{"formula": "Y2AgGe2", "sg": "P4/mbm, #127", "xc": "DFT (r2SCAN)", "remark": "metallic, and in good metals electrons carry most of the heat", "ratio of bulk to shear moduli (K/G)": 1.68, "longitudinal wave velocity [km s⁻¹]": 4.79, "transverse wave speed cT [km s⁻¹]": 2.76, "mean sound speed [km s⁻¹]": 3.07, "TD [K]": 327, "minimal lattice thermal conductivity (k_min) [W/m-K]": 0.74}
{"formula": "Ta5GeB2", "sg": "I4/mcm, #140", "xc": "DFT (r2SCAN)", "shortest B–B bond length [angstrom]": 2.11, "Ta–B nearest-neighbor distance [angstrom]": 2.41, "Ta–Ge nearest-neighbor distance [angstrom]": 2.67}
{"formula": "GdCo2B2C", "sg": "I4/mmm, #139", "xc": "DFT (r2SCAN)", "ΔEf [eV/atom]": -0.4}
{"formula": "CaGe3Se4", "sg": "Pm, #6", "xc": "DFT (r2SCAN)", "CBM effective mass [m₀]": 0.50}
{"formula": "La2Rh3IrSi4", "sg": "P-4m2", "xc": "DFT (r2SCAN)", "incompressibility [GPa]": 156}
{"formula": "Ba4CdRe2O12", "sg": "R3m, #160", "xc": "DFT (r2SCAN)", "CBM effective mass [m₀]": 2.80}
{"formula": "ScGaAl", "sg": "Immm, #71", "xc": "DFT (r2SCAN)", "ρ × λ (worst axis) [×10⁻¹⁶ Ω m²]": 26.2}
{"formula": "La3PdIn5", "sg": "P-62m, #189", "xc": "DFT (r2SCAN)", "R(450 nm) [%]": 54, "R(550 nm) [%]": 56, "R(633 nm) [%]": 58, "R(650 nm) [%]": 59}
{"formula": "ZrAu2Zn2", "sg": "Cmcm, #63", "xc": "DFT (r2SCAN)", "interband part of Im ε(ω) at a photon energy of 3 eV": 15, "interband part of Im ε(ω) at a photon energy of 5 eV": 9.3}
{"formula": "CrFe4Ir", "sg": "F-43m, #216", "xc": "DFT (r2SCAN)", "Cr 3d PDOS per atom integrated over occupied states": 4.9, "normalized first moment of the occupied Cr 3d projected density of states about EF [eV]": -2.32, "Fe 3d PDOS per atom integrated over occupied states": 6.7, "normalized first moment of the occupied Fe 3d projected density of states about EF [eV]": -2.72, "Ir 5d PDOS per atom integrated over occupied states": 8.1, "normalized first moment of the occupied Ir 5d projected density of states about EF [eV]": -2.86}
{"formula": "Y2CuZn7", "sg": "P-4m2, #115", "xc": "DFT (r2SCAN)", "modulus of rigidity (G) [GPa]": 22.9, "elastic modulus (E) [GPa]": 63.2, "Poisson's ratio ν": 0.38, "theoretical density [g/cm³]": 6.66, "modulus of hydrostatic compression [GPa]": 88.1, "universal anisotropy index A^U": 2.2}
{"formula": "WMo4", "sg": "C2/m, #12", "xc": "DFT (r2SCAN)", "average volume per atom [A^3/atom]": 16}
{"formula": "KTlW2O8", "sg": "C2/c, #15", "xc": "DFT (r2SCAN)", "hull distance [meV/atom]": 0.0, "atomization energy per atom [eV/atom]": 5.51, "theoretical density [g/cm³]": 7.72, "formation energy with SOC [eV/atom]": -2.028}
{"formula": "NbP4S10Cl5", "sg": "P-1, #2", "xc": "r2SCAN+rVV10", "hull distance [meV/atom]": 0.0, "atomization energy per atom [eV/atom]": 3.54, "theoretical density [g/cm³]": 2.39}
{"formula": "Gd3YV4O16", "sg": "C222", "xc": "DFT (r2SCAN)", "effective density of states in the valence band at 300 K [per cm³]": 4.3e+20, "splitting between the top valence band and the next same-spin band [eV]": 0.00, "separation of the valence-band edges of the two spin channels [eV]": 0.00}
{"formula": "CrMn3", "sg": "P-4m2, #115", "xc": "DFT (r2SCAN)", "real part of the dielectric function at 633 nm": 5.2, "ε″(633 nm)": 18}